First-principles data

[r2SCAN] cubic BN (F-43m) containing 2.7×10²¹ cm⁻³ substitutional Si on N sites (3.12% site fraction), periodically repeated neutral impurity with 3m point symmetry, at the pure host's r2SCAN lattice constants, SOC not included (remark: not checked against measurements; another form is close in energy, and other methods may prefer it): calculated mean energy of the second-lowest minority-spin impurity band in the gap (above the valence band edge) = 2.87 eV, calculated bottom of the second-lowest minority-spin impurity band in the gap (above the valence band edge) = 2.60 eV, calculated top of the second-lowest minority-spin impurity band in the gap (above the valence band edge) = 3.13 eV, filling of the second-lowest minority-spin impurity band in the gap = 0.0 %, share on Si of the second-lowest minority-spin impurity band in the gap = 27 %, share on Si's neighbors of the second-lowest minority-spin impurity band in the gap = 33 %
[LAK on r2SCAN geometries] 4H-SiC (P63mc) with Mg on 1.56% of the C sites (7.6×10²⁰ cm⁻³), periodic array of neutral dopants, site beside 4 Si (hexagonal), at the undoped r2SCAN lattice, site symmetry m, no spin-orbit coupling (remark: not checked against measurements; another form is close in energy, and other methods may prefer it): calculated mean energy of the second-lowest minority-spin impurity band in the gap (above the valence band edge) = 2.47 eV, calculated bottom of the second-lowest minority-spin impurity band in the gap (above the valence band edge) = 2.40 eV, calculated top of the second-lowest minority-spin impurity band in the gap (above the valence band edge) = 2.51 eV, filling of the second-lowest minority-spin impurity band in the gap = 0.0 %, share on Mg of the second-lowest minority-spin impurity band in the gap = 8 %, share on Mg's neighbors of the second-lowest minority-spin impurity band in the gap = 43 %
[TASK on r2SCAN geometries] rhombohedral InGaZnO₄ (R3m) with Se substituting for 11.1% of the Ga (1.4×10²¹ dopants per cm³), Ga and Zn ordered into separate layers, periodic C1h impurity centers in the neutral charge state, lattice vectors from r2SCAN before doping, SOC off (remark: not checked against measurements; another form is close in energy, and other methods may prefer it): calculated mean energy of the second-lowest minority-spin impurity band in the gap (above the valence band edge) = 2.12 eV, calculated bottom of the second-lowest minority-spin impurity band in the gap (above the valence band edge) = 2.07 eV, calculated top of the second-lowest minority-spin impurity band in the gap (above the valence band edge) = 2.15 eV, filling of the second-lowest minority-spin impurity band in the gap = 0.0 %, share on Se of the second-lowest minority-spin impurity band in the gap = 52 %, share on Se's neighbors of the second-lowest minority-spin impurity band in the gap = 32 %